Simulation summary

Compound & Case & Functional & Remark & Result \\
\hline
oxygen vacancy in amorphous Ga–Zn–O (Ga:Zn = 1:5) & O-Ga2Zn2 sites, averaged & r2SCAN meta-GGA & a learned potential made the glass; not checked against measurements & relative site energy versus the average O site (q = +2) 0.06 eV \\
low-density non-crystalline InGaZnO4 (mass density 5.53 g/cm³) & O atom (bonded to 1 In and 2 Ga; 3.06 Å from the defect) at an O vacancy (charge +2; the missing O was bonded to 1 Ga and 2 Zn; nearest metals Zn at 2.3 Å, Ga at 2.3 Å, Ga at 3.0 Å, Zn at 3.2 Å and Ga at 3.8 Å) & r2SCAN meta-GGA & not checked against measurements; a learned potential made the glass; includes a lasting rearrangement of the glass; without the cell's charged background, about 0.2 eV higher per unit of positive charge; with the core hole its sign may differ & initial-state O 1s core-level shift (CLS) from the mean O binding energy in the defect-free film 0.12 eV; defect-induced initial-state shift in the O 1s binding energy of the same atom 0.21 eV \\
HfF4(100) & reaction Hf* + 4 F* + 3 SiI4(g) → Hf vacancy + HfFI3(g) + 3 SiFI3(g) at a top Hf atom (originally bonded to 6 F), 1.52 nm² cell & HSE06-D3(BJ)//r2SCAN+rVV10 & r2SCAN+rVV10 missed its lab check on which materials etch & total reaction energy per atom removed 2.76 eV \\
zincblende SiC & nitrogen interstitial (N_{i}), charge 0, 1 unpaired e⁻, defect conc. 1E20/cm³ & PBEsol (partly with r2SCAN force constants) + T-matrix and Boltzmann transport & the same calculation in r2SCAN missed its lab check; leaves out scattering by the defect's spin or reorientation; from a small supercell, whose images affect the defect strongly; rough, as its distortion may be an artifact of one k-point & average phonon-defect relaxation rate 1/τ at 2 THz, force-constant change only 0.91 ns⁻¹; average phonon-defect relaxation rate 1/τ at 3 THz, force-constant change only 7.2 ns⁻¹; average phonon-defect relaxation rate 1/τ at 4 THz, force-constant change only 52 ns⁻¹; average phonon-defect relaxation rate 1/τ at 6 THz, force-constant change only 190 ns⁻¹; average phonon-defect relaxation rate 1/τ at 8 THz, force-constant change only 100 ns⁻¹; average phonon-defect relaxation rate 1/τ at 12 THz, force-constant change only 60 ns⁻¹ \\
an O vacancy with added N near the interface of amorphous SiO2 on amorphous InGaZnO4 & 3.3 Å into the amorphous InGaZnO4 from interface 1 & TASK & one site in one model; includes a wider rearrangement of the stack; its depth differs with its charge; the same calculation in HSE06 missed its lab check & E(+1/-1) − E_V, with E_V of amorphous InGaZnO4 1.10 eV \\
β-ZrF4 (100) surface & reaction Zr(C2H5)* + 3 F* → Zr vacancy + ZrF3(C2H5)(g) at a top Zr atom (originally bonded to 6 F), 1.54 nm² supercell & ωB97M-V//r2SCAN+rVV10 & not checked against measurements & E_des of the etch product 3.80 eV \\
Ga adatom on pristine freestanding monolayer h-BN & - & r2SCAN+rVV10 & not checked against measurements & permeation barrier across the sheet, referenced to the landing site 7.11 eV \\
a 5-atom Cu cluster on Cu(111) & unreacted with the surface & DFT (PBEsol) & the same calculation in r2SCAN+rVV10 missed its lab check & energy of the heaped or upright form less the flat-lying form 0.55 eV \\